DFT results

HSE06 (partly with r²SCAN force constants) + T-matrix and Boltzmann transport gives Te on C's site in 4H-SiC in P63mc (4H polytype, quasi-cubic (k) C site, charge +2, no free-carrier scattering, 1e20 defects/cm³) (remark: the same calculation in r2SCAN missed its lab check on dopants that give free carriers; the defect's scattering is probably a little low; from a small supercell, whose images affect the defect strongly) an avg. phonon-defect scattering rate (ΔIFC only, f = 2 THz) of 0.095 ns⁻¹, an avg. phonon-defect scattering rate (ΔIFC only, f = 3 THz) of 0.54 ns⁻¹, an avg. phonon-defect scattering rate (ΔIFC only, f = 4 THz) of 2.1 ns⁻¹, an avg. phonon-defect scattering rate (ΔIFC only, f = 6 THz) of 95 ns⁻¹, an avg. phonon-defect scattering rate (ΔIFC only, f = 8 THz) of 140 ns⁻¹ and an avg. phonon-defect scattering rate (ΔIFC only, f = 12 THz) of 110 ns⁻¹.